NaSr2SiI (space group P4mm), +6.75% [100]/[001] shear strain by r²SCAN (remark: without LO-TO splitting) -> ω_max(Γ) 275 cm⁻¹